GGA-PBE run on manganous sulfide (MnS) [P6_3/mmc], 9 GPa finished: total density of states (TDOS) at EF = 0.241 states/eV per atom, largest single-site spin moment (m_max) = 2.908 μ_B; vs measured: MnS (α, Fm-3m) at ambient pressure: ordered moment = 5 μB (for Mn, 4.2 K)
PET-MAD-S 1.6 (machine-learned potential) run on TlAlBi2 [P4/mmm] finished: second-order elastic constant C44 = 14.00 GPa